First-principles data

With ωB97M-V//PBE0-D3(BJ) in PySCF, we obtain for the gas-phase reaction SiH3(OtBu) → SiH2 + tBuOH (remark: not checked against measurements) a ΔH‡_298K for a single step of 312.9 kJ mol⁻¹. With optB88-vdW//rev-vdW-DF2, we obtain for the reaction CH2CHCHCH* → CH2CHCHC* + H* on Ru(10-11) (remark: not checked against measurements) an energy change of the surface reaction, each species adsorbed on its own of -0.57 eV. With LAK, we obtain for V_O in an Mo(110)/m-HfO$_2$(010)/Mo(110) stack with 5.6 extra O atoms per nm² (9.5 angstrom from the electrode's outer atomic plane at interface no. 2, inside monoclinic HfO$_2$, bonding partners 4 Hf, 9.4×10¹³ per square centimetre) (remark: one site in one model; not checked against measurements) a formation energy at the Fermi energy of the electrode, using the O$_2$ molecule as the chemical potential reference of 6.70 eV, an E$_{scav}$(O), this site → interstitial in the electrode interior (negative = exothermic) of 6.04 eV and an O transfer energy from this site to the nearer interface (negative = favourable) of 2.90 eV. Calculations on interstitial Zn in monoclinic ZrO2 in P21/c with r2SCAN with HSE06 band edges (remark: a further charge may be stable; a lower state may be missing) yield a most positive thermodynamically stable charge state of 2 e and a lowest charge state that is stable of 0.00 e. Calculations on an In atom (neighbours O at 2.02, 2.10, 2.20, 2.37 and 2.42 Å; nearest metal Zn at 3.15 Å; 2.07 Å from the defect) at an O vacancy (charge +2; the missing O was bonded to 2 In and 1 Zn; nearest metals In at 2.1 Å, In at 2.4 Å, Zn at 2.7 Å, Ga at 3.1 Å and Zn at 3.4 Å) in amorphous oxide with a metal composition of In:Ga:Zn = 2:1:2 with r2SCAN ΔSCF (remark: not checked against measurements; a learned potential made the glass; without the cell's charged background, about 0.2 eV higher per unit of positive charge) yield an In 3d XPS binding energy shift vs. the mean over In atoms in the defect-free film of 0.70 eV. Calculations on an O atom (bonded to H and C, and to Si of the surface) of intact adsorbed EtOH on bare Si(100), with buckled dimers (p(2×2)) (coverage 0.85 per nm²) with r2SCAN ΔSCF on r2SCAN+rVV10 geometries (remark: not checked against measurements) yield a core-level O 1s binding-energy shift (relative to O bonded to H and C in gaseous EtOH) of 1.12 eV, an initial-state part of the O 1s shift (relative to O bonded to H and C in gaseous EtOH) of 3.95 eV and a final-state (screening) part of the O 1s shift (relative to O bonded to H and C in gaseous EtOH) of -2.83 eV. With LAK + Boltzmann transport with a constant mean free path, we obtain for NaGe$_6$As$_6$ in C2/m, no. 12 (structure optimized with r2SCAN, axes chosen so that a > c > b) (remark: not checked against measurements) a Δρ$_⊥$/ρ$_0$ (orbital, averaged over three axes, Bλ = 100 T·nm) of 2.1 %, a Δρ$_⊥$/ρ$_0$ (orbital, averaged over three axes, Bλ = 1000 T·nm) of 60 %, an orbital Δρ/ρ (B ∥ I, three-axis average, Bℓ = 100 T nm) of 1.0 % and an orbital Δρ/ρ (B ∥ I, three-axis average, Bℓ = 1000 T nm) of 22 %. Calculations on the [MoOF$_4$···SiH(OSiH$_3$)$_3$]‡ transition state on the gas-phase pathway to MoH(O)F$_3$ + SiF(OSiH$_3$)$_3$ (singlet path; second reactant: a molecular model of a hydride; surface modeled: silica) with ωB97X-V yield a bond-breaking Mo···F distance of 2.10 Å, a MBO(Mo–F) for the breaking bond of 0.35, a bond-breaking Si···H distance of 1.66 Å, a MBO(Si–H) for the breaking bond of 0.40, a r(Mo–H) for the bond being formed of 1.85 Å and a MBO(Mo···H) for the bond being formed of 0.50. Calculations on SiMe3Cl adsorbed on amorphous HfO2 with 6.7 F per nm² (not dissociated, surface concentration 0.84E14 cm-2) with r2SCAN+rVV10 (remark: one small patch, and a learned potential made the glass; the surface is metastable, as it has a lower form) yield a net atoms-in-molecules (Bader) charge on the adsorbate of 0.04 e and a vacuum level shift upon adsorption of -0.84 eV. With r2SCAN+rVV10, we obtain for Hf$_{0.5}$Zr$_{0.5}$O$_2$ (polar orthorhombic, Pca2_1) with Ca on 3.12% of cation sites and O-site vacancies of which 1.56% of O sites are compensating and 3.12% uncompensated (σ = 0, single SQS configuration, Zr$_{16}$Hf$_{15}$CaO$_{61}$) a mean Born effective charge on Ca atoms of 2.55 e, a mean Born effective charge on Hf atoms of 5.27 e, a mean Born effective charge on Zr atoms of 5.08 e and a mean Born effective charge on O atoms of -2.67 e. With dielectric-dependent range-separated hybrid r2SCAN, we obtain for an adatom of H on free-standing monolayer 1T-PtSe2 (remark: such values missed their lab check) an E(0/+1) - E$_{VBM}$ of 1.00 eV, an E$_{CBM}$ - E(0/+1) of 1.48 eV, a defect level ε(+1/0) with respect to the vacuum level of -5.45 eV, an E(−1/0) - E$_{VBM}$ of 2.01 eV, an E$_{CBM}$ - E(−1/0) of 0.47 eV and a defect level ε(0/-1) with respect to the vacuum level of -4.44 eV. With HSE06 hybrid DFT, we obtain for a monovacancy (VGe) in diamond-cubic germanium (at the measured lattice, charge -1, spin 1/2, about Cs symmetry, nucleus: Ge with 4 Ge at 2.45 to 2.49 Å, 2.49 Å from the atom with the most spin, mean of 2 alike) (remark: probably depends on the cell's size; sensitive to the k-mesh; rough, as it's sensitive to the k-mesh; the isotropic part lacks core polarization) a germanium-73 hyperfine tensor eigenvalue closest to zero of -2.87 MHz, a germanium-73 hyperfine tensor eigenvalue with the middle absolute value of -3.66 MHz and a largest-magnitude principal value of the ⁷³Ge hyperfine tensor of -10.1 MHz. Calculations on the reaction C6H15OSi* + H* → C6H16OSi at a full inhibitor layer of (tert-butyl)(dimethylamino)dimethylsilane (bound by SiMe2(tBu)(NMe2) + H* → SiC6H15* + C2H7N; 2.1 per nm²) on amorphous SiO2 with 4.1 OH per nm² (1.45 nm² cell) with transition-state theory on optB88-vdW//r2SCAN+rVV10 (remark: r2SCAN+rVV10 missed its lab check on layers' densities and losses; one patch of a glass that a learned potential made; the adsorbed product is no minimum; the loss may only thin the layer; the products lie above the transition state; the slab has a lower form) yield a log₁₀ of the net reaction rate per surface site (s⁻¹) at 150 °C, side reactions ignored of -9.4, a log₁₀ of the net reaction rate per surface site (s⁻¹) at 250 °C, side reactions ignored of -3.8, a log₁₀ of the net reaction rate per surface site (s⁻¹) at 350 °C, side reactions ignored of 0.0 and a log₁₀ of the net reaction rate per surface site (s⁻¹) at 450 °C, side reactions ignored of 2.7. Calculations on polar orthorhombic (Pca21) HfO2 with Ca on 3.12% of the cation sites and compensating vacancies on 1.56% of the O sites (clamped to the polar phase's (111) plane at 0% biaxial strain, in its own lowest orientation, one quasi-random Hf31CaO63 cell) with HSE06 on r2SCAN+rVV10 geometries (remark: not checked against measurements) yield a theoretical bandgap energy (counting any defect levels) of 5.21 eV. With ωB97M-V/SMD//B3LYP-D4 with 12 explicit outer waters, we obtain for the aqueous-phase complexation reaction TaO(OH)$_3$(H$_2$O)$_2$ + C$_3$H$_4$O$_4$ ⇌ Ta(C$_3$H$_2$O$_4$)(OH)$_3$(H$_2$O) + 2 H$_2$O (ligand, in any protonation state: malonate) (remark: not checked against measurements, and ωB97M-V/SMD's mean absolute error on binding constants is 1.8 log units) a common logarithm of the reaction equilibrium constant at 25 °C of 5.0 and a standard Gibbs free energy of reaction at 25 °C of -28.4 kJ mol⁻¹. Calculations on polar orthorhombic (Pca21) ZrO2 with Ge on 6.25% of the cation sites (stress-free, one quasi-random Zr30Ge2O64 cell) with DFT (PBEsol) (remark: not checked against measurements) yield an a of 5.279 Å, a lattice parameter b of 5.033 Å and a c-axis length of 5.058 Å.